{"formula": "Ca1 Zn1", "sg": "Cmcm", "xc": "HSE06", "remark": "doubtful: it includes the strain energy of another functional's geometry", "formation energy [eV atom⁻¹]": -0.20}
{"formula": "C3 Pb5 Si4", "sg": "Pm", "xc": "r²SCAN", "mean atomic volume [A^3/atom]": 23.1}
{"formula": "Eu1 Ge2 Mg2", "sg": "I4/mmm", "xc": "r²SCAN", "density of states within about 0.2 eV of the Fermi energy [states/eV per atom]": 0.504, "spin polarisation in the vicinity of the Fermi level [%]": 62.13, "largest atomic spin magnetic moment [Bohr magnetons]": 6.532}
{"formula": "FeNiSe2", "sg": "Pnnm", "xc": "PBEsol", "formation energy [eV atom⁻¹]": -0.22}
{"formula": "Ga1 Rh2 Ti1", "sg": "Fm3̄m", "xc": "SevenNet-0 (machine-learned potential)", "remark": "doubtful: the cell is unstable against strain in DFT", "GH [GPa]": 26.08, "E_Hill [GPa]": 74.88, "elastic stiffness coefficient c11 [GPa]": 202.8, "elastic stiffness coefficient c12 [GPa]": 189.2, "elastic stiffness coefficient c44 [GPa]": 58.22, "ν (Hill average)": 0.436}
{"formula": "Mg1 N2 O8 Sn1", "sg": "C2/m", "xc": "HSE06", "mass per unit volume [g/cm^3]": 4.096, "mean nearest-neighbour distance [Å]": 1.464, "unit-cell parameter a [Å]": 7.529, "unit-cell parameter b [Å]": 4.896, "unit-cell parameter c [Å]": 6.579, "∠(a, c) of the conventional cell [°]": 90.36}
{"formula": "Fe2 Mn1 Ni1", "sg": "P4/mmm", "case": "(001) plane strained biaxially by -1.6%", "xc": "OFR2", "remark": "doubtful", "density of states within about 0.2 eV of the Fermi energy [states/eV per atom]": 0.940, "average band velocity magnitude at EF [10⁵ m/s]": 3.387, "spin polarisation in the vicinity of the Fermi level [%]": 12.72, "largest atomic spin magnetic moment [Bohr magnetons]": 1.986}
{"formula": "Cd1 Pb1 Se6 Sn4", "sg": "C2/m", "xc": "r²SCAN", "mean atomic volume [A^3/atom]": 27.2}
{"formula": "Ag1 Ca2 Ga4 Pd3", "sg": "P4̄m2", "case": "(001) plane strained biaxially by +1%", "xc": "PBEsol", "density of states within about 0.2 eV of the Fermi energy [states/eV per atom]": 0.524, "direction-averaged in-plane stress σip (positive for tension) [GPa]": 0.499}
{"formula": "Rb1 Sc1 Te2", "sg": "P6₃/mmc", "xc": "PBEsol", "remark": "doubtful", "mean clamped-ion dielectric constant": 8.480, "n∞ (orientational average)": 2.912}
{"formula": "Si2SbTe2Se", "sg": "Pm", "xc": "r²SCAN+rVV10", "mean atomic volume [A^3/atom]": 27.0}
{"formula": "As1 S1", "sg": "Fm3̄m", "xc": "HSE06+D3(BJ)", "calculated band gap [eV]": 0.00, "experiment": "As1 S1 (realgar, P21/c): optical gap 2.4 eV (photoconductivity)"}